We ran HISS on a vanadium substitutional on platinum in FeSi-type PtAl (1/16 substitution) and found that its mean density of states in a window of roughly ±0.4 eV centred on E_F is 0.119 states/eV per atom, its degree of spin polarisation around E_F is 4.61 %, its net spin magnetization integrated over the cell is 3.126 Bohr magnetons and its highest spin moment of any atom is 2.528 Bohr magnetons.
We ran DFT (PBEsol) on a neutral palladium antisite on the zinc site (PdZn) (next to 2 Fe, 8 Pd and 2 Zn) in FePd6Zn5 (C2/m, #12) (supercell of 24 atoms) and found that its mean density of states in a window of roughly ±0.4 eV centred on E_F is 0.422 states/eV per atom, its degree of spin polarisation around E_F is -42.57 %, its net spin magnetization integrated over the cell is 7.28 Bohr magnetons and its highest spin moment of any atom is 3.183 Bohr magnetons.
We ran DFT-LDA on YGaAl2 (P4/mmm, #123) and found that its mean density of states in a window of roughly ±0.4 eV centred on E_F is 0.346 states/eV per atom.
When a neutral Cr-on-As antisite in SrCr2As2 (I4/mmm) (25-atom cell) is calculated with AM05 (remark: not the ground state; doubtful), the mean density of states in a window of roughly ±0.4 eV centred on E_F is 0.895 states/eV per atom, the degree of spin polarisation around E_F is 6.39 %, the net spin magnetization integrated over the cell is 14.56 Bohr magnetons and the highest spin moment of any atom is 2.296 Bohr magnetons.
When LaRh2Zn3 (P6/mmm, #191) is calculated with HSE06 hybrid DFT, the mean density of states in a window of roughly ±0.4 eV centred on E_F is 0.384 states/eV per atom.
We ran r2SCAN meta-GGA on a silver substitutional on titanium (AgTi) in MAX-phase Ti2GaC (1/16 substitution) and found that its mean density of states in a window of roughly ±0.4 eV centred on E_F is 0.460 states/eV per atom.
When MgPtAl (Pnma) is calculated with r2SCAN meta-GGA, the mean density of states in a window of roughly ±0.4 eV centred on E_F is 0.326 states/eV per atom.
When a tantalum substitutional on niobium (TaNb) in Nb3Mo4 (R-3, #148) (x_Ta = 8.33%) is calculated with r2SCAN meta-GGA, the mean density of states in a window of roughly ±0.4 eV centred on E_F is 0.597 states/eV per atom.
We ran DFT (PBEsol) on Au substituting for Pd (14-fold site) in Mg2Pd4In3 (P-3m1) (1 in 16) and found that its mean density of states in a window of roughly ±0.4 eV centred on E_F is 0.341 states/eV per atom.
When a neutral sodium-site vacancy (VNa) in NaBa3IrO6 (R-3c, #167) (supercell of 44 atoms) is calculated with DFT (PBEsol), the mean density of states in a window of roughly ±0.4 eV centred on E_F is 0.408 states/eV per atom, the degree of spin polarisation around E_F is -55.84 %, the net spin magnetization integrated over the cell is 8.997 Bohr magnetons and the highest spin moment of any atom is 1.033 Bohr magnetons.
We ran DFT (PBEsol) on ordered Ba0.5Sr0.5ZnSi0.5Sn0.5 (P3m1, #156) and found that its mean density of states in a window of roughly ±0.4 eV centred on E_F is 0.328 states/eV per atom.
We ran r2SCAN+SOC on a hafnium substitutional on scandium (HfSc) (site 2 of 3) in Sc8C5 (C2/m, #12) (1/16 substitution) and found that its mean density of states in a window of roughly ±0.4 eV centred on E_F is 0.554 states/eV per atom.
When WFe2Al (P4/mmm, #123) is calculated with DFT-LDA, the mean density of states in a window of roughly ±0.4 eV centred on E_F is 0.894 states/eV per atom.
When a neutral silver-site vacancy (VAg) in Ag2TcI6 (R-3, #148) (supercell of 36 atoms) is calculated with r2SCAN+SOC, the mean density of states in a window of roughly ±0.4 eV centred on E_F is 0.849 states/eV per atom.
We ran optB88-vdW on an oxygen substitutional on nitrogen (ON) (site 4 of 4) in Hf5TiN6 (P2/m, #10) (1/12 substitution) and found that its mean density of states in a window of roughly ±0.4 eV centred on E_F is 0.336 states/eV per atom.
We ran HSE06 hybrid DFT on SrScAs (I4/mmm, #139) and found that its mean density of states in a window of roughly ±0.4 eV centred on E_F is 0.771 states/eV per atom.
When a phosphorus substitutional on tellurium (PTe) (next to 1 Cu and 2 Pd) in PdCuTe4 (P2/m, #10) (1/32 substitution) is calculated with vdW-DF3-opt2, the mean density of states in a window of roughly ±0.4 eV centred on E_F is 0.516 states/eV per atom.
We ran r2SCAN meta-GGA on a neutral phosphorus antisite on the rhodium site (PRh) in LaRhPF (P4/nmm, #129) (supercell of 32 atoms) and found that its mean density of states in a window of roughly ±0.4 eV centred on E_F is 0.386 states/eV per atom.
When a copper substitutional on platinum (CuPt) in PtGaGe (F-43m, #216) (1/8 substitution) is calculated with BEEF-vdW, the mean density of states in a window of roughly ±0.4 eV centred on E_F is 0.335 states/eV per atom.
We ran DFT-LDA on Nb2MoZn (P4/mmm) and found that its mean density of states in a window of roughly ±0.4 eV centred on E_F is 0.601 states/eV per atom.
When a cobalt substitutional on iridium (CoIr) in rutile IrO2 (x_Co = 6.25%) is calculated with r2SCAN meta-GGA, the mean density of states in a window of roughly ±0.4 eV centred on E_F is 0.461 states/eV per atom.
When a neutral lanthanum antisite on the indium site (LaIn) in La2InSi2 (P4/mbm, #127) (supercell of 30 atoms) is calculated with r2SCAN meta-GGA, the mean density of states in a window of roughly ±0.4 eV centred on E_F is 0.482 states/eV per atom.
When a neutral O vacancy (site 2 of 4) in Ba4Nb3O10 (I4/mmm) (34-atom cell) is calculated with SG4, the mean density of states in a window of roughly ±0.4 eV centred on E_F is 0.328 states/eV per atom.
When a neutral hafnium-site vacancy (VHf) in HfIn2 (P4/mmm, #123) (supercell of 24 atoms) is calculated with DFT (PBEsol), the mean density of states in a window of roughly ±0.4 eV centred on E_F is 0.715 states/eV per atom.
When MnFe4Ni15 (P4/mmm, #123) is calculated with HSE06 hybrid DFT, the mean density of states in a window of roughly ±0.4 eV centred on E_F is 0.160 states/eV per atom, the degree of spin polarisation around E_F is 21.34 % and the highest spin moment of any atom is 3.973 Bohr magnetons.
We ran r2SCAN meta-GGA on a ruthenium substitutional on rhodium (RuRh) in B2 MnRh (1/16 substitution) and found that its mean density of states in a window of roughly ±0.4 eV centred on E_F is 0.801 states/eV per atom, its degree of spin polarisation around E_F is 63.78 %, its net spin magnetization integrated over the cell is 65.45 Bohr magnetons and its highest spin moment of any atom is 3.787 Bohr magnetons.
When Ag substituting for Pd (4-fold site) in LaPd2Al2 (P4/nmm) (1 in 16) is calculated with DFT (PBEsol), the mean density of states in a window of roughly ±0.4 eV centred on E_F is 0.731 states/eV per atom.
We ran GFN1-xTB (tight binding) on NbW3S3Se5 (Pm, #6) and found that its mean density of states in a window of roughly ±0.4 eV centred on E_F is 0.371 states/eV per atom.
When a tantalum substitutional on niobium (TaNb) in Nb2Mn3Ge (P63/mmc, #194) (1/12 substitution) is calculated with HSE06 hybrid DFT, the mean density of states in a window of roughly ±0.4 eV centred on E_F is 0.549 states/eV per atom, the degree of spin polarisation around E_F is -8.52 %, the net spin magnetization integrated over the cell is 37.06 Bohr magnetons and the highest spin moment of any atom is 3.028 Bohr magnetons.
When a neutral gallium antisite on the platinum site (GaPt) (site 2 of 3) in La2ScPt4Ga3 (P-4m2, #115) (supercell of 30 atoms) is calculated with BEEF-vdW, the mean density of states in a window of roughly ±0.4 eV centred on E_F is 0.692 states/eV per atom.
When a lead substitutional on silver (PbAg) in Ba5Ag2Sn (Fmmm, #69) (1/8 substitution) is calculated with r2SCAN+SOC, the mean density of states in a window of roughly ±0.4 eV centred on E_F is 0.880 states/eV per atom.
We ran DFT (PBEsol) on a neutral lanthanum antisite on the osmium site (LaOs) in LaOs2B2 (Fddd, #70) (supercell of 30 atoms) and found that its mean density of states in a window of roughly ±0.4 eV centred on E_F is 0.345 states/eV per atom.